First-principles data

| formula | system | method | remark | result |
|---|---|---|---|---|
| the reaction SiH3I* → SiH2I* + H* on Si/Ti-terminated Ti5Si3(0001) | - | RPBE//rev-vdW-DF2 | not checked against measurements; its magnetic state may differ from rev-vdW-DF2's; the program warned about an electronic state; an adsorbate has partly split | reaction energy (each species adsorbed separately) -1.00 eV |
| biaxially strained (+3.0%) clean Si(001)-(2×1) | reaction 2 P (top layer) → P2(g) + a dimer vacancy (desorption of a group V dimer) at the two atoms of one dimer (bare P and bare P), 2.51 nm² cell | RPBE//r2SCAN+rVV10 | not checked against measurements | reaction energy (to the separated products) 4.01 eV |
| the reaction SiH2Cl2* → SiHCl2* + H* on Si-terminated IrSi(011) (axes b < a < c) | - | RPBE//rev-vdW-DF2 | not checked against measurements | reaction energy (each species adsorbed separately) -1.35 eV |
| amorphous SiO$_{2}$ surface with an OH density of 4.1 nm⁻² | reaction [C4H7O2]* + Mo(CO)6 → [C4H7O2]Mo(CO)5* + CO at a full inhibitor layer of butanoic acid (bound by nPrCOOH + OH* → C4H7O2* + H2O; 3.4 per nm²), less one molecule per cell,, 1.45 nm² cell | optB88-vdW//r2SCAN+rVV10 | not checked against measurements; one patch of a glass that a learned potential made; the slab has a lower form | reaction energy (from the separated reactants to the adsorbed products) 0.18 eV; reaction energy (from the separated reactants to the separated products) 0.20 eV |
| clean m-ZrO$_{2}$($\bar{1}$11) | etch step *OH + *OH → *O + H2O(g) (H2O forming from OH and a neighbouring OH; once the site has reacted with 2 HBr), 1.33 nm² cell | RPBE//r2SCAN+rVV10 | not checked against measurements; other bonds change too; the initial surface may have a lower form | reaction energy (to the separated products, at the best site found) 0.80 eV |
| amorphous HfO$_{2}$ surface with an OH density of 6.7 nm⁻² | reaction O-[C6H11]* + Hf(NMe2)4 → O-Hf(NMe2)3* + [C6H11]NMe2 (Hf(NMe2)4 = tetrakis(dimethylamido)hafnium) at a full inhibitor layer of 3-hexyne (bound by hexyne + H* → C6H11*; 2.5 per nm²), less one molecule per cell,, 1.19 nm² cell | ωB97M-V//r2SCAN+rVV10 | not checked against measurements; one patch of a glass that a learned potential made | reaction energy (from the separated reactants to the adsorbed products) -1.74 eV |
| Si(111) with one H on each top Si atom | etch step (*Si)SiF3 → *SiF + SiF2(g) (SiF2 leaving; once the site has reacted with 2 HF), 1.15 nm² cell | rev-vdW-DF2//r2SCAN+rVV10 | not checked against measurements | reaction energy (to the adsorbed products, before desorption) 1.40 eV |
| reaction PhEt* + O* → cyclo[C(CHCH3)CHCHCHCHCH]* + OH* on Ru(0001) | PhEt: ethylbenzene | RPBE//rev-vdW-DF2 | not checked against measurements | reaction energy (each species adsorbed separately) 0.37 eV |
| dissociation of MoO(acac)* into Mo(acac)* and O* on Mo(321) | acac: acetylacetonate | r2SCAN+rVV10//rev-vdW-DF2 | this method puts whole depositions too far uphill | reaction energy (each species adsorbed separately) 0.40 eV |
| bare Co(0001) | reaction [C5H7O2]* + MoO2Cl2 → Cl* + [C5H7O2]MoO2Cl* at a full inhibitor layer of acetylacetone (enol) (bound by Hacac → C5H7O2* + ½ H2; 2.7 per nm²), 1.47 nm² cell | optB88-vdW//r2SCAN+rVV10 | not checked against measurements | reaction energy (from the separated reactants to the adsorbed products) -0.39 eV |
| reaction N2H4* → 2 NH2* on Mo/N-terminated β-Mo2N(001) | - | RPBE//rev-vdW-DF2 | not checked against measurements | reaction energy (each species adsorbed separately) -2.16 eV |
| elementary step SiH$_{3}$F* + * → SiH$_{2}$F* + H* on NbSi$_{2}$(10$\bar{1}$2) with Si termination | - | RPBE//rev-vdW-DF2 | not checked against measurements | reaction energy (each species adsorbed separately) -0.35 eV |
| the reaction dmap* → CH3N(CH3)CH2C(CH3)O* + H* on Ni/Si-terminated NiSi(010) (axes b < a < c) | dmap: 1-dimethylamino-2-propoxide | rev-vdW-DF2 | not checked against measurements | reaction energy (each species adsorbed separately) -0.28 eV |
| otherwise H-covered Si(001)-2×1 | reaction F* + H* → HF(g) (recombinative desorption) at neighbouring atoms of two dimers in one row (Ge-F and Ge-H), 2.36 nm² cell | RPBE//r2SCAN+rVV10 | not checked against measurements; a state with two lone dangling bonds may have a lower, spin-polarized form | reaction energy (to the separated products) 1.67 eV; reaction energy (to the adsorbed products, before desorption) 1.45 eV; desorption energy of the gaseous product 0.22 eV |
| bare TiN(100) surface | reaction MoOCl4 → MoOCl3* + Cl* at a full inhibitor layer of butylphosphonic acid (bound by BuPO3H2 → PC4H10O3* + ½ H2; 5.6 per nm²), less one molecule per cell,, 1.78 nm² cell | rev-vdW-DF2//r2SCAN+rVV10 | not checked against measurements; a product has no bond to the surface, and might desorb | reaction energy (from the separated reactants to the adsorbed products) -1.56 eV |
| amorphous Si$_{40}$O$_{70}$ cell representing SiOₓ at x = 1.75 | reaction Si-Si + HF → Si-F + H-Si of one molecule with one Si-Si bond, at one 2.37 Å bond picked for a low transition state, with the attacked Si bonded to 3 O and 1 Si, and the leaving Si to 3 O and 1 Si at angles of 107°, 110° and 112° to the bond | r2SCAN on r2SCAN+rVV10 geometries | the same calculation in r2SCAN+rVV10 missed its lab check on reaction energies; the glass is a bond-switching model | reaction energy (from the free gas and the empty glass, negative if favourable) -1.51 eV |
| H-terminated Si(001)-(2×1) with a subsurface C neighbour (one atom, just below the reaction site) | reaction SiH2(g) + H* → SiH3* (insertion in a surface bond) at a surface Si atom, 2.36 nm² cell | ωB97M-V//r2SCAN+rVV10 | not checked against measurements; a structure isn't fully relaxed | reaction energy (from the separated reactants to the product) -2.64 eV |
| the reaction (CH3)3CNH2* + O* → CH3C(CH2)(CH3)NH2* + OH* on W(110) | - | rev-vdW-DF2 | not checked against measurements | reaction energy (each species adsorbed separately) 0.62 eV |
| elementary step CH$_{3}$N(CH$_{3}$)CH$_{2}$CHN(CH$_{3}$)CH$_{3}$* + * → CH$_{3}$N(CH$_{3}$)CH$_{2}$CHN(CH$_{2}$)CH$_{3}$* + H* on NiSi$_{2}$(111) with Si termination | - | r2SCAN+rVV10//rev-vdW-DF2 | not checked against measurements | reaction energy (each species adsorbed separately) 0.16 eV |
| loss of one H atom from adsorbed CH$_{2}$CHCH$_{2}$ to the Ir(211) surface, leaving CH$_{2}$CCH$_{2}$* and H* | - | RPBE//rev-vdW-DF2 | not checked against measurements | reaction energy (each species adsorbed separately) 0.24 eV |
| the reaction Al(N(CH3)2)2* → Al(N(CH3)2)* + N(CH3)2* on Al/Sc-terminated Al3Sc(111) | - | r2SCAN+rVV10//rev-vdW-DF2 | this method puts whole depositions too far uphill | reaction energy (each species adsorbed separately) 0.32 eV |
| amorphous InGaZnO$_{4}$ surface with an OH density of 6.9 nm⁻² | reaction O-H* + HfCl4 → O-HfCl3* + HCl at a full inhibitor layer of (dimethylamino)trimethylsilane (bound by SiMe3(NMe2) + H* → SiC3H9* + C2H7N; 3.4 per nm²), less one molecule per cell,, 1.16 nm² cell | HSE06-D3(BJ)//r2SCAN+rVV10 | not checked against measurements; one patch of a glass that a learned potential made; the slab has a lower form | reaction energy (from the separated reactants to the separated products) -0.43 eV |
| Si$_{2}$H$_{6}$(a) + Cl(a) → SiH$_{3}$SiH$_{2}$(a) + HCl(a) on tetragonal WSi$_{2}$(112) (Si-terminated) | - | optB88-vdW//rev-vdW-DF2 | not checked against measurements | reaction energy (each species adsorbed separately) 0.65 eV |
| amorphous SiBCN with 8 at.% H (Si$_{28}$B$_{24}$N$_{54}$C$_{8}$H$_{10}$ model) | reaction Si-N + H2 → Si-H + H-N of one molecule with one Si-N bond, mean over 3 typical bonds | PBE0-D3(BJ) on r2SCAN+rVV10 geometries | the same calculation in r2SCAN+rVV10 missed its lab check on reaction energies; the glass is a bond-switching model; this glass's gap and easiest reactions may be those of defects; many such bonds gave no path; at some sites the attacked bond doesn't fully break | reaction energy (from the free gas and the empty glass, negative if favourable) 1.23 eV |
| clean InN(11-20) | reaction Mg(C5H5)2(g) → MgC5H5* + C5H5* (dissociative adsorption; MgC5H5 goes to the N atom and C5H5 to the In atom) at two bonded surface atoms (bare In and bare N), 1.40 nm² cell | RPBE//r2SCAN+rVV10 | not checked against measurements | reaction energy (from the separated reactants to the product, at the best site found) 0.19 eV |
| SiH$_{3}$N(C(CH$_{3}$)(NCH(CH$_{3}$)$_{2}$))(CH(CH$_{3}$)$_{2}$)* → iPr-amd* + SiH$_{3}$* on the Si-terminated CoSi$_{2}$(111) surface | iPr-amd: N,N'-diisopropylacetamidinate | r2SCAN+rVV10//rev-vdW-DF2 | not checked against measurements | reaction energy (each species adsorbed separately) -1.46 eV |
| reaction Al(Me-amd)* → Al* + Me-amd* on Al-terminated θ-CuAl2(001) | Me-amd: N,N'-dimethylacetamidinate | optB88-vdW//rev-vdW-DF2 | this method puts whole depositions too far uphill | reaction energy (each species adsorbed separately) -0.24 eV |
| bare β-Si3N4(0001) | reaction Si2Cl6 → SiCl3* + SiCl3* (dissociative adsorption; SiCl3 = trichlorosilyl), 1.50 nm² cell | r2SCAN+rVV10 | not checked against measurements; other bonds change too | reaction energy (from the separated reactants to the product) -5.26 eV |
| bare Al(111) | reaction RuO4 → RuO3* + O* (dissociative adsorption), 1.10 nm² cell | r2SCAN+rVV10 | not checked against measurements; other bonds change too | reaction energy (from the separated reactants to the product) -11.05 eV |
| clean (111) surface of copper | reaction Hf(NO3)4 → HfN4O12* (with its ring open) at a full inhibitor layer of acetylacetone (enol) (bound by Hacac → C5H7O2* + ½ H2; 2.7 per nm²), less one molecule per cell,, 1.48 nm² cell | r2SCAN+rVV10 | not checked against measurements | reaction energy (from the separated reactants to the adsorbed products) -3.59 eV |
| reaction TiCpCl2* → TiCl2* + (Cp)* on Si-terminated C49-TiSi2(021) (axes a < c < b) | - | rev-vdW-DF2 | this method puts whole depositions too far uphill; the surface itself rearranges | reaction energy (each species adsorbed separately) 1.26 eV |
| amorphous Al2O3 with 7.2 OH per nm² | reaction O-H* + Mo(NMe2)4 → O-Mo(NMe2)3* + HNMe2 (Mo(NMe2)4 = tetrakis(dimethylamido)molybdenum) at a full inhibitor layer of bis(dimethylamino)dimethylsilane (bound by SiMe2(NMe2)2 + H* → SiC4H12N* + C2H7N; 1.8 per nm²), 1.11 nm² cell | HSE06-D3(BJ)//r2SCAN+rVV10 | not checked against measurements; its electronic state is in doubt; one patch of a glass that a learned potential made; the slab has a lower form | reaction energy (from the separated reactants to the adsorbed products) 0.08 eV |